Computed values

tetragonal Y4Ir3Au (P4/mmm, tetragonal) was studied in WC, where its density of states within about 0.4 eV of the Fermi level equals 0.487 states/eV per atom. A neutral Se vacancy (next to 2 Cr and 1 Sn) in Sn2Cr3Se8 (C2/m) (26-atom cell) was studied in r2SCAN, where its density of states within about 0.4 eV of the Fermi level equals 0.220 states/eV per atom, its spin polarisation near the Fermi level equals 17.86 %, its net spin moment of the cell equals 17.96 μB and its largest spin moment on one atom equals 3.308 μB. A C atom occupying a N lattice site (C(N)) (next to 1 Al) in trigonal In3AlN3P (P3m1, trigonal) (1 of 12 replaced) was studied in r²SCAN+D4, where its density of states within about 0.4 eV of the Fermi level equals 0.068 states/eV per atom. Within LAK, Y6NiGe2 (P-62m) is found to have a density of states within about 0.4 eV of the Fermi level of 1.161 states/eV per atom. Ti2W3N5 (P-6m2) was studied in HSEsol+SOC, where its density of states within about 0.4 eV of the Fermi level equals 0.211 states/eV per atom. Within LDA, tetragonal Mg3La4Ge (P4/mmm, tetragonal) is found to have a density of states within about 0.4 eV of the Fermi level of 1.020 states/eV per atom. A Sb atom occupying a Sn lattice site (Sb(Sn)) (site 5 of 7) in trigonal Sn7Ge6Si3 (P3m1, trigonal) (1 of 21 replaced) was studied in HSE06, where its density of states within about 0.4 eV of the Fermi level equals 0.147 states/eV per atom. Within HSE06, Mn substituting for Fe in L12 FePd3 (Pm-3m) (1 in 8) is found to have a density of states within about 0.4 eV of the Fermi level of 0.400 states/eV per atom, a spin polarisation near the Fermi level of -31.73 %, a net spin moment of the cell of 37.02 μB and a largest spin moment on one atom of 4.374 μB. A neutral O interstitial in ScPdIn5 (P4/mmm) (28-atom cell) was studied in PBEsol, where its density of states within about 0.4 eV of the Fermi level equals 0.384 states/eV per atom. Within PBEsol, a Mo atom occupying a Fe lattice site (Mo(Fe)) (next to 7 Fe, 3 Ni and 4 P) in triclinic Fe2NiP (P1, triclinic) (1 of 16 replaced) (remark: doubtful: it relaxed to a cell whose proportions differ from the given one's by over 8%) is found to have a density of states within about 0.4 eV of the Fermi level of 0.815 states/eV per atom, a spin polarisation near the Fermi level of -18.83 %, a net spin moment of the cell of 26.92 μB and a largest spin moment on one atom of 2.227 μB. A neutral Hf vacancy defect (Vac(Hf)) in hexagonal HfSe (P6_3/mmc, hexagonal) (simulation box of 36 atoms) was studied in MS-PBEl, where its density of states within about 0.4 eV of the Fermi level equals 0.345 states/eV per atom. rhombohedral PtPd4Se8 (R-3m, rhombohedral) was studied in PBEsol, where its density of states within about 0.4 eV of the Fermi level equals 0.404 states/eV per atom, its shear modulus (Hill average) equals 18.28 GPa, its Young's modulus (Hill average) equals 49.08 GPa, its elastic constant C11 equals 92.51 GPa, its elastic constant C12 equals 46.53 GPa and its elastic constant C13 equals 34.71 GPa. Within SCAN, tetragonal WCr4 (I4/m, tetragonal) is found to have a density of states within about 0.4 eV of the Fermi level of 0.659 states/eV per atom. A neutral Pd-on-Te antisite (site 3 of 3) in Pt3PdTe8 (C2/m) (36-atom cell) was studied in HISS (remark: doubtful: the cell, or its vacuum, may be too small for this result), where its density of states within about 0.4 eV of the Fermi level equals 0.234 states/eV per atom. Within HSE06, Pd4Au2Cu5 (C2/m) is found to have a density of states within about 0.4 eV of the Fermi level of 0.238 states/eV per atom. Within r²SCAN+SOC, a Ga atom occupying an Al lattice site (Ga(Al)) (next to 6 Al, 3 Cu and 3 W) in trigonal WMoCu2Al8 (P312, trigonal) (1 of 24 replaced) is found to have a density of states within about 0.4 eV of the Fermi level of 0.534 states/eV per atom. Within r²SCAN+rVV10, a neutral Si vacancy defect (Va(Si)) (next to 2 Si, 4 Ta and 2 V) in monoclinic TiTa2VSi8 (C2, monoclinic) (simulation box of 36 atoms) is found to have a density of states within about 0.4 eV of the Fermi level of 0.374 states/eV per atom, a spin polarisation near the Fermi level of 4.31 %, a net spin moment of the cell of 1.416 μB and a largest spin moment on one atom of 0.574 μB. A neutral Sn interstitial in CuRh2Sn2 (Pmma) (30-atom cell) was studied in PBEsol, where its density of states within about 0.4 eV of the Fermi level equals 0.445 states/eV per atom. An As atom occupying a P lattice site (As(P)) (site 2 of 2) in rhombohedral ZrP (R3m, rhombohedral) (1 of 14 replaced) was studied in r2SCAN, where its density of states within about 0.4 eV of the Fermi level equals 0.279 states/eV per atom. VNb2TaO8 (Imm2) was studied in r2SCAN (remark: not the ground state), where its density of states within about 0.4 eV of the Fermi level equals 0.302 states/eV per atom, its spin polarisation near the Fermi level equals 75.13 % and its largest spin moment on one atom equals 2.002 μB. Neutral B at an interstitial site (B(i)) in tetragonal PtPd8 (I4/mmm, tetragonal) (simulation box of 27 atoms) was studied in TASK, where its density of states within about 0.4 eV of the Fermi level equals 1.452 states/eV per atom. Within r2SCAN, Ti4Ni2P3 (Amm2) is found to have a density of states within about 0.4 eV of the Fermi level of 0.538 states/eV per atom. Within r²SCAN+D3(BJ), a Pt atom occupying a Ta lattice site (Pt(Ta)) (site 1 of 2) in 6R-TaS2 (1 of 8 replaced) is found to have a density of states within about 0.4 eV of the Fermi level of 0.505 states/eV per atom. Within mBEEF, a neutral Te vacancy in Ti3Te2 (I4/mmm) (45-atom cell) is found to have a density of states within about 0.4 eV of the Fermi level of 0.840 states/eV per atom. Within MVS, neutral N at an interstitial site (N(i)) in hexagonal LaCoNi (P-6m2, hexagonal) (simulation box of 24 atoms) (remark: doubtful: the average over energy may be far from the value at the Fermi level itself, and can even change the other way) is found to have a density of states within about 0.4 eV of the Fermi level of 1.013 states/eV per atom. An Ag atom occupying a Ni lattice site (Ag(Ni)) in L12 Ni3Sn (1 of 24 replaced) was studied in r2SCAN, where its density of states within about 0.4 eV of the Fermi level equals 0.643 states/eV per atom. Within HSE06, Hf2TiCrN4 (I-4m2) is found to have a density of states within about 0.4 eV of the Fermi level of 0.266 states/eV per atom, a spin polarisation near the Fermi level of 16.84 % and a largest spin moment on one atom of 2.991 μB. An Al atom occupying a Mg lattice site (Al(Mg)) in trigonal MgYZn (P31m, trigonal) (1 of 9 replaced) was studied in PBEsol, where its density of states within about 0.4 eV of the Fermi level equals 0.703 states/eV per atom. Neutral antisite Nb on the Cr sublattice (Nb(Cr)) in a sheet of NbCr2Se6 (simulation box of 27 atoms) was studied in mBEEF, where its density of states within about 0.4 eV of the Fermi level equals 0.256 states/eV per atom, its spin polarisation near the Fermi level equals 7.17 % and its largest spin moment on one atom equals 2.873 μB. Within optPBE-vdW, monoclinic VSnS2Se2 (Pm, monoclinic) is found to have a density of states within about 0.4 eV of the Fermi level of 0.538 states/eV per atom, a spin polarisation near the Fermi level of 44.34 % and a largest spin moment on one atom of 0.897 μB. Neutral B at an interstitial site (B(i)) in tetragonal HfZr4TiSi4 (P4/m, tetragonal) (simulation box of 30 atoms) was studied in r2SCAN, where its density of states within about 0.4 eV of the Fermi level equals 0.628 states/eV per atom. Within HSEsol, triclinic TaRu5Al4 (P-1, triclinic) is found to have a density of states within about 0.4 eV of the Fermi level of 0.370 states/eV per atom.